[r²SCAN] monoclinic ZrO2, tellurium at the oxygen position, on O bonded to 4 Zr at 2.21 Å on average, magnetization 1 μB per cell at charge +5 and 0 μB per cell at charge +4, not the lowest-energy form at charge +4 (remark: it has rearranged away from the named sites; one charge is never the lowest (negative U); an unsure charge correction; such energies were too low in their lab check): vertical emission energy if radiative (electron capture at charge +5) = 2.63 eV
[r²SCAN on HSE06 geometries] wurtzite GaN in P63mc, vacancy of N next to interstitial H, charge +1, spin 1/2, about Cs symmetry, nucleus: Ga with 1 H at 1.79 Å and 3 N at 1.90 to 1.93 Å, 3.43 Å from the atom with the most spin (remark: this charge is never the stable one): quadrupole coupling eQVzz/h of ⁶⁹Ga = 53.4 MHz, net spin on the atom (in its Voronoi cell) = 0.009 electrons
[r²SCAN on r²SCAN+rVV10 geometries] bare AlN(10-10), reacted iPrOH (split into C3H7O (on Al) and H (on N)), coverage 1.08 per nm² (remark: other products may be lower): shift of the vacuum level by the adsorbate (relative to the adsorbate-free surface) = -0.19 eV
[rev-vdW-DF2] Cu_2 cluster on monolayer WSe2, most favorable adsorption geometry found, cluster unreacted with the surface (remark: the same calculation in r2SCAN+rVV10 missed its lab check): binding energy per atom against isolated adatoms (positive if bound) = 0.64 eV, energy to detach one atom as an isolated adatom = 1.27 eV, energy per atom relative to the bulk metal = 1.95 eV, binding energy per atom against free atoms (positive if bound) = 1.64 eV